Formula & Symmetry & Case & Theory & Mean transverse strain [%] \\
\hline
Fe2CoMn & #123 & +0.75% uniaxial strain parallel to [001] & DFT (PBEsol) & -0.318 \\
Al10MgO16 & #160 & -0.8% uniaxial strain parallel to [1-100] & HSE06 hybrid DFT & 0.207 \\
Sn3CGe2 & #115 & +0.75% uniaxial strain parallel to [001] & r2SCAN meta-GGA & -0.227 \\
Cd4S2SeTe & #156 & -1% uniaxial strain parallel to [0001] & DFT (PBEsol) & 0.333 \\
HfSn2SSe5 & P3m1 & -0.75% uniaxial strain along [1-100] & HSE06+D3 & 0.192 \\
ordered Ga0.2Al0.8As & #119 & +2% uniaxial strain parallel to [110] & HSE06 hybrid DFT & -0.605 \\
AlGa7Te2Se6 & #156 & +2% uniaxial strain parallel to [1-100] & r²SCAN+D3(BJ) & -0.436 \\
Al3Zr5 & #140 & -1.5% uniaxial strain parallel to [001] & r2SCAN meta-GGA & 0.343 \\